Computed values

Calculations on Ga-doped Ge (30 nm, 1.03×10²⁰ cm⁻³) on P-doped Ge (1×10¹⁷ cm⁻³) annealed for 395 s at 633 °C with r2SCAN solubilities by mass action, with pair-diffusion equations yield an active dopant at the surface of 10.3 10¹⁹ cm⁻³.